Calculated properties

Compound, Space group, Method, Mixing enthalpy with respect to R-3m TlAsTe2 and R-3m TlSbTe2 [meV per atom]
Tl3Sb2AsTe6, C2/m, SOGGA, 4.217